Calculated properties

* calcium scandium oxide [Pnma, orthorhombic]: HSE06 hybrid DFT calculated band gap 5.2 eV